DFT results

## LiWRu2 (space group Fm-3m), (110) surface
RPBE results
DFT-RPBE adsorption energy E_ads of H: -0.95 eV
E_ads of CO (RPBE): -2.216 eV
RPBE adsorption energy of H relative to that of CO: 1.27 eV

## intermetallic Ca₃Ag₃In₈ (space group Immm), (001) facet
RPBE results
DFT-RPBE adsorption energy E_ads of H: 0.07 eV

## Sr2Rh3Ge5 (space group Ibam), (010) surface
RPBE results
DFT-RPBE adsorption energy E_ads of H: -0.059 eV
E_ads of CO (RPBE): -0.95 eV
RPBE adsorption energy of H relative to that of CO: 0.89 eV

## intermetallic MnIr₅ (space group C2/m), (001) facet, slab: large
RPBE results
DFT-RPBE adsorption energy E_ads of H: -0.52 eV
E_ads of CO (RPBE): -1.99 eV
RPBE adsorption energy of H relative to that of CO: 1.46 eV

## zinc-blende MgTe, (110) facet
RPBE results
DFT-RPBE adsorption energy E_ads of H: 1.74 eV

## cerium copper germanide (CeCuGe₂) (space group Cmcm), (131) facet
RPBE results
DFT-RPBE adsorption energy E_ads of H: 0.14 eV
DFT-RPBE adsorption energy E_ads of S: -1.44 eV
ΔE_H* − ΔE_S* (RPBE): 1.58 eV

## intermetallic Mg₄Ag₅Cd (space group P4/mmm)
RPBE results
DFT-RPBE adsorption energy E_ads of H: 0.239 eV
E_ads of CO (RPBE): -0.10 eV
RPBE adsorption energy of H relative to that of CO: 0.34 eV

## uranium iridium germanide (UIrGe) (space group Pnma), (210) facet
RPBE results
DFT-RPBE adsorption energy E_ads of H: -0.42 eV
E_ads of CO (RPBE): -1.327 eV
RPBE adsorption energy of H relative to that of CO: 0.90 eV

## CdCu₂GeTe₄ (space group I4̄2m), (102) facet, slab: large
RPBE results
remark: relaxed again to a volume 9% larger than its try's
DFT-RPBE adsorption energy E_ads of H: -0.25 eV

## ZrCuGe (space group Pnma), (210) surface
RPBE results
DFT-RPBE adsorption energy E_ads of H: -0.427 eV
E_ads of CO (RPBE): -0.99 eV
RPBE adsorption energy of H relative to that of CO: 0.56 eV

## Y2Pt4AlSi3 (space group P-4m2), (112) surface
RPBE results
DFT-RPBE adsorption energy E_ads of H: -0.31 eV

## titanium niobium carbide (TiNb₅C₄) (space group C2/m), (100) facet
RPBE results
DFT-RPBE adsorption energy E_ads of H: -0.94 eV
E_ads of OH (RPBE): -1.68 eV
RPBE adsorption energy of H relative to that of OH: 0.74 eV

## cobalt silicide (Co₂Si₃) (space group P3̄m1), (011̄1) facet
RPBE results
DFT-RPBE adsorption energy E_ads of H: -0.266 eV
E_ads of CO (RPBE): -1.13 eV
RPBE adsorption energy of H relative to that of CO: 0.87 eV

## LaAu4 (space group I4/mmm), (110) surface, slab: large
RPBE results
DFT-RPBE adsorption energy E_ads of H: 0.238 eV
E_ads of CO (RPBE): -0.28 eV
RPBE adsorption energy of H relative to that of CO: 0.52 eV

## Heusler Co2TiSn (space group Fm-3m), (110) surface
RPBE results
DFT-RPBE adsorption energy E_ads of H: -0.715 eV

## calcium platinum silicide (CaPtSi₃) (space group I4mm), (100) facet
RPBE results
DFT-RPBE adsorption energy E_ads of H: -0.25 eV

## ThGe3 (space group Pm-3m), (111) surface, slab: large
RPBE results
DFT-RPBE adsorption energy E_ads of H: 0.32 eV
E_ads of CH₃ (RPBE): 0.94 eV
RPBE adsorption energy of H relative to that of CH₃: -0.62 eV

## SnCdAg₂Se₂S₂ (space group C2), (100) facet
RPBE results
remark: relaxed again to a volume 10% larger than its try's
DFT-RPBE adsorption energy E_ads of H: 0.74 eV

## ZrNiIr (space group Imma), slab: large
RPBE results
DFT-RPBE adsorption energy E_ads of H: -0.933 eV

## L10 NiPt (space group P4/mmm), (101) surface
RPBE results
DFT-RPBE adsorption energy E_ads of H: -0.33 eV

## Hf3SiN (space group Cmcm), (130) surface
RPBE results
DFT-RPBE adsorption energy E_ads of H: -1.24 eV

## Hf₂Sb₃Te (space group Cm), (201̄) facet
RPBE results
DFT-RPBE adsorption energy E_ads of H: 0.168 eV

## palladium sulfide (Pd₆S) (space group P3̄1c)
RPBE results
DFT-RPBE adsorption energy E_ads of H: -0.53 eV
DFT-RPBE adsorption energy E_ads of S: -1.281 eV
ΔE_H* − ΔE_S* (RPBE): 0.75 eV

## intermetallic Ca₃YPt₄ (space group I4/mmm)
RPBE results
DFT-RPBE adsorption energy E_ads of H: -0.33 eV

## intermetallic Mg₁₄AgAl (space group P4/mmm), (101) facet
RPBE results
DFT-RPBE adsorption energy E_ads of H: -0.09 eV

## Heusler GaMnCo₂ (space group Fm3̄m), (110) facet
RPBE results
DFT-RPBE adsorption energy E_ads of H: -0.78 eV
DFT-RPBE adsorption energy E_ads of S: -2.37 eV
ΔE_H* − ΔE_S* (RPBE): 1.59 eV

## barium ruthenium oxide (Ba₂Ru₃O₈) (space group C2/m), (100) facet
RPBE results
DFT-RPBE adsorption energy E_ads of H: -0.04 eV
E_ads of CH₃ (RPBE): 1.23 eV
RPBE adsorption energy of H relative to that of CH₃: -1.27 eV

## intermetallic SrMg₈Al₄ (space group I4/mmm), (100) facet
RPBE results
DFT-RPBE adsorption energy E_ads of H: -0.22 eV

## nickel titanium oxide (NiTi₂O₅) (space group Cmcm), (110) facet
RPBE results
DFT-RPBE adsorption energy E_ads of H: -0.22 eV

## intermetallic Ru₄Rh₃ (space group P3̄m1), (0001) facet, slab: large
RPBE results
DFT-RPBE adsorption energy E_ads of H: -0.408 eV

## Zr2Ti2Co2In5 (space group P2/m), (001) surface
RPBE results
DFT-RPBE adsorption energy E_ads of H: -0.41 eV
DFT-RPBE adsorption energy E_ads of N: -1.20 eV
ΔE_H* − ΔE_N* (RPBE): 0.78 eV

## Pr3Cu2Al3 (space group Cmcm), (010) surface
RPBE results
DFT-RPBE adsorption energy E_ads of H: -0.36 eV